First-principles data

| Crystal | Symmetry | System | Theory | Remark | Enthalpy of formation [eV atom⁻¹] |
|---|---|---|---|---|---|
| CaSnZn2O4 | Pmm2 | - | WC | doubtful: it includes the strain energy of another functional's geometry | -1.71 |
| Sr3RuFe2O9 | P4/mmm | - | rMS-RPBEl | doubtful | -1.78 |
| YGe3 | Cmcm | - | r2SCAN+SOC | - | -0.48 |
| Pd4Pt4Si3Ge | I4mm | - | DFT-PBEsol | - | -0.63 |
| Zr6NiGe2 | P-62m | - | DFT-PBEsol | - | -0.62 |
| NbWMoTe6 | P3m1 | - | r2SCAN+rVV10 | - | -0.30 |
| CaPd6Bi | Cmmm | Cmmm configuration | SevenNet-l3i5 (machine-learned potential) | - | -0.40 |
| ScBi | P213 | - | PET-OMAD-S (machine-learned potential) | - | -0.65 |
| CuGa2Te4 | Ama2 | - | r2SCAN+rVV10 | - | -0.29 |
| Mg2Zn3S2O3 | P1 | - | DFT-PBEsol | - | -1.53 |
| BaZrSe3 | I4/mcm | - | PET-MAD-S 1.6 (machine-learned potential) | - | -1.93 |
| HfTiMoPd | P4mm | - | DFT (r2SCAN) | - | -0.45 |
| AgGaTeS | I212121 | - | PET-OMat-S+D3(BJ) (machine-learned potential) | - | -0.36 |
| TiTaFeRh | F-43m | - | BLYP | doubtful: it includes the strain energy of another functional's geometry | -0.35 |
| La3Pd4Zn4 | Immm | - | hybrid DFT (HSE06) | - | -0.80 |
| PtSnMoTe6 | P3m1 | - | MS-PBEl | doubtful: it includes the strain energy of another functional's geometry | -0.12 |